ωB97M-V//r2SCAN+rVV10 run on hydroxylated m-ZrO2(-111), bridging OH coverage 4.5 nm⁻², reaction O-H* + HfI4 → O-HfI3* + HI, 1.33 nm² surface unit cell (remark: not checked against measurements; other bonds change too) finished: ΔE, separated reactants → adsorbed products = -2.41 eV, reaction energy to the fully separated products, referenced to the separated reactants = -1.87 eV, energy required to desorb the gaseous product = 0.54 eV
optB88-vdW//r2SCAN+rVV10 run on (2×1) oxygen-covered Mo(110) surface (½ ML in threefold sites), reaction aniline → C6H6N* + H* (by C-H scission, on the surface's metal atoms), 1.12 nm² surface unit cell (remark: not checked against measurements) finished: reaction energy before product desorption, relative to the separated reactants, with the surface annealed = -0.97 eV
r2SCAN+rVV10//rev-vdW-DF2 run on the reaction Al(acac)I* → Al(acac)* + I* on Al/Rh-terminated RhAl(110), acac: acetylacetonate (remark: this method puts whole depositions too far uphill; a pose with a barely broken bond is lower) finished: surface reaction energy ΔE, each adsorbate in its own cell = -0.40 eV
optB88-vdW//rev-vdW-DF2 run on the reaction CH2C(O)CCHCHC* → CHC(O)CCHCHC* + H* on Rh(211) (remark: not checked against measurements) finished: surface reaction energy ΔE, each adsorbate in its own cell = 0.13 eV